Calculated properties

[LAK] KBH4 [P42/nmc], (100) surface, 4.6 Å film: electron affinity χ = 0.87 eV
[HSE06 hybrid DFT] Ag4Bi3Li2Rb6Sb [Cm, #8]: volume = 37.0 Å3/atom
[DFT (PBEsol)] Al4BaO8Sr [Imm2, #44], neutral V_O center (site 3 of 3), 28 atoms per supercell: average outward relaxation of the first-neighbor shell around the defect = -0.138 angstrom, maximum host-atom displacement = 0.178 angstrom
[SG4] CsHg2GaSe4 [I222], (001) surface, 13.7 Å film (remark: doubtful: it includes the strain energy of another functional's geometry): γ_surf = 0.08 J m-2